Simulation summary

cubic BaF2 in Fm-3m, started as C2/m; DFT-PBEsol; lowest optical phonon at the zone centre (negative if imaginary): 180.2 cm⁻¹; mean lattice thermal conductivity at 300 K: 6.268 W/(m K); mean lattice thermal conductivity at 300 K with a single isotope of each element: 6.282 W/(m K); vs experiment: thermal conductivity = 11.7 W/(m K)
Zn2HgGe3As6 in C2; DFT-HSE06; density of states within about 0.4 eV of the Fermi level: 0.055 states/eV per atom
α-Ga2O3 in R-3c; RS-DDH; theoretical band gap: 5.4 eV; vs experiment: band gap = 5.1 eV (α, corundum)
SnSiC in P-3m1; DFT-PBEsol; lowest optical phonon at the zone centre (negative if imaginary): 71.61 cm⁻¹
Nb2CoSi2 in Immm; DFT-r2SCAN; formation energy: -0.7 eV per atom
TiRu4Al3 in I4/mmm; MACE-MPA-0 (machine-learned potential) (remark: without LO-TO splitting); highest zone-center phonon: 324 cm⁻¹
ZrSnS4 in I-4; PET-OMat-S (machine-learned potential); volume: 32 Å³ per atom
InGaS3 in Cmc21, -3% uniaxial strain along [100], other dimensions held; r2SCAN+D3(BJ); energy relative to the unstrained cell: 7.884 meV/atom; uniaxial stress, positive in tension: -3.909 GPa
Sc4SiSe3 in I4/mmm, -1% uniaxial strain along [100]; DFT-r2SCAN; volume: 20 Å³ per atom
Cd7S2Se2Te3 in R3m; DFT-r2SCAN; electron effective mass: 0.10 electron masses
GaAl3BP5 in R3m, +2% biaxial strain in the (0001) plane, other dimensions held; DFT-r2SCAN (remark: doubtful); static dielectric constant: 11
scheelite-type YVO4 in I41/a; SCAN (remark: doubtful: it includes the strain energy of another functional's geometry); energy relative to the I41/amd structure: 17.76 meV/atom